Si(001)-(2×1):Cl with a single Ge atom directly beneath the reaction site, reaction SiCl2(g) + Cl* → SiCl3* (insertion in a surface bond) at a surface Si atom, cell cross-section 2.36 nm² parallel to the surface by transition-state theory on rev-vdW-DF2//r2SCAN+rVV10 (remark: not checked against measurements) => log10(rate/s⁻¹) per free site from the gas at 1 Torr, 400 °C -0.3, log10(rate/s⁻¹) per free site from the gas at 1 Torr, 600 °C 0.1, log10(rate/s⁻¹) per free site from the gas at 1 Torr, 800 °C 0.4, log10(rate/s⁻¹) per free site from the gas at 1 Torr, 1000 °C 0.6, log10 of the surface reaction rate constant in s⁻¹, starting from the adsorbed state, at 400 °C 8.8, log10 of the surface reaction rate constant in s⁻¹, starting from the adsorbed state, at 600 °C 9.4
stepped (0001) surface of 4H-SiC (bilayer step height), all other surface sites capped by H, reaction C2H4(g) → C2H4* (addition to dangling bonds; one C atom bonds to the bare site) at a bare C atom at a step's edge, neighbouring C capped by H, 2.62 nm² simulation cell by transition-state theory on ωB97M-V//r2SCAN+rVV10 (remark: r2SCAN+rVV10 missed its lab check on barriers) => log10(rate/s⁻¹) per free site from the gas at 1 Torr, 1100 °C 1.5, log10(rate/s⁻¹) per free site from the gas at 1 Torr, 1350 °C 1.7, log10(rate/s⁻¹) per free site from the gas at 1 Torr, 1600 °C 1.9
OH-terminated α-cristobalite SiO₂(101), 4.9 single SiOH/nm², reaction O-SiMe3* + N2O → O-SiMe2(OMe)* + N2 (oxidant's insertion; following O-H* + SiMe3(NMe2) → O-SiMe3* + HNMe2; the grafted Si is bonded to one O of the surface), cell cross-section 1.63 nm² parallel to the surface by transition-state theory on r2SCAN+rVV10 (remark: not checked against measurements) => log10(rate/s⁻¹) per free site from the gas at 1 Torr, 100 °C -29.7, log10(rate/s⁻¹) per free site from the gas at 1 Torr, 200 °C -23.0, log10(rate/s⁻¹) per free site from the gas at 1 Torr, 300 °C -18.6, log10(rate/s⁻¹) per free site from the gas at 1 Torr, 400 °C -15.5, log10 of the surface reaction rate constant in s⁻¹, starting from the adsorbed state, at 100 °C -23.3, log10 of the surface reaction rate constant in s⁻¹, starting from the adsorbed state, at 200 °C -15.9
SnF₄(001) surface, ligand transfer F* + BCl3 → Cl* + BFCl2, which hands Cl to a top Sn atom (originally bonded to 6 F), simulation cell with a 1.65 nm² cross-section parallel to the surface by transition-state theory on rev-vdW-DF2//r2SCAN+rVV10 (remark: r2SCAN+rVV10 missed its lab check on barriers) => log10(rate/s⁻¹) per free site, from the gas at 1 Torr and 150 °C -4.2, log10(rate/s⁻¹) per free site, from the gas at 1 Torr and 250 °C -3.3, log10(rate/s⁻¹) per free site, from the gas at 1 Torr and 350 °C -2.6, log10 of the surface reaction rate constant in s⁻¹ at 150 °C, from the adsorbed state 4.9, log10 of the surface reaction rate constant in s⁻¹ at 250 °C, from the adsorbed state 6.1, log10 of the surface reaction rate constant in s⁻¹ at 350 °C, from the adsorbed state 7.0
amorphous InGaZnO₄ with 6.9 OH/nm², reaction O-TiCl3* + H2O → O-TiCl2(OH)* + HCl (co-reactant's ligand exchange; following O-H* + TiCl4 → O-TiCl3* + HCl; the grafted Ti is bonded to one O and one OH of the surface), cell cross-section 1.16 nm² parallel to the surface by transition-state theory on RPBE//r2SCAN+rVV10 (remark: r2SCAN+rVV10 missed its lab check on barriers; one patch of a glass that a learned potential made; the products lie above the transition state) => log10(rate/s⁻¹) per free site from the gas at 1 Torr, 100 °C -3.2, log10(rate/s⁻¹) per free site from the gas at 1 Torr, 200 °C -2.1, log10(rate/s⁻¹) per free site from the gas at 1 Torr, 300 °C -1.4, log10(rate/s⁻¹) per free site from the gas at 1 Torr, 400 °C -0.9
Cl-terminated Si(100)-(2×1), one Cl per dimer atom, etch step (*Si)2(*SiCl)Si• + C2F6(g) → (*Si)2(*SiCl)SiF + CF3(CF2)(g) (the dangling bond taking F from C2F6), simulation cell with a 1.18 nm² cross-section parallel to the surface by transition-state theory on HSE06-D3(BJ)//r2SCAN+rVV10 with a ωB97M-V cluster correction (remark: r2SCAN+rVV10 missed its lab check on barriers; semilocal DFT tends to lower or remove radicals' barriers) => log10(rate/s⁻¹) per free site, from the gas at 1 Torr and 25 °C -18.3, log10(rate/s⁻¹) per free site, from the gas at 1 Torr and 250 °C -9.4, log10(rate/s⁻¹) per free site, from the gas at 1 Torr and 600 °C -4.4, log10 of the surface reaction rate constant in s⁻¹ at 25 °C, from the adsorbed state -9.6, log10 of the surface reaction rate constant in s⁻¹ at 250 °C, from the adsorbed state 0.1
adsorbate-free Ge(001)-(2×1) strained biaxially by +1.5% in the surface plane, reaction SiHCl3(g) → SiHCl2* + Cl* (dissociative adsorption; the two halves go to facing atoms of two dimer rows) at whichever two nearby dimer atoms give the lowest path (bare Ge and bare Ge), cell cross-section 2.64 nm² parallel to the surface by transition-state theory on HSE06-D3(BJ)//r2SCAN+rVV10 (remark: r2SCAN+rVV10 missed its lab check on barriers) => log10(rate/s⁻¹) per free site from the gas at 1 Torr, 500 °C 4.5, log10 of the surface reaction rate constant in s⁻¹, starting from the adsorbed state, at 300 °C 11.4, log10 of the surface reaction rate constant in s⁻¹, starting from the adsorbed state, at 400 °C 11.4, log10 of the surface reaction rate constant in s⁻¹, starting from the adsorbed state, at 500 °C 11.5
c(4×4)β reconstruction of clean GaAs(001), reaction Ga(CH3)3(g) → Ga(CH3)2* + CH3* (dissociative adsorption) at the two atoms of one dimer (bare As and bare As), central dimer of the block, 1.28 nm² surface cell by transition-state theory on rev-vdW-DF2//r2SCAN+rVV10 (remark: r2SCAN+rVV10 missed its lab check on barriers) => log10(rate/s⁻¹) per free site from the gas at 1 Torr, 400 °C -7.0, log10(rate/s⁻¹) per free site from the gas at 1 Torr, 550 °C -5.6, log10(rate/s⁻¹) per free site from the gas at 1 Torr, 700 °C -4.7, log10 of the surface reaction rate constant in s⁻¹, starting from the adsorbed state, at 400 °C 2.1, log10 of the surface reaction rate constant in s⁻¹, starting from the adsorbed state, at 550 °C 3.9, log10 of the surface reaction rate constant in s⁻¹, starting from the adsorbed state, at 700 °C 5.2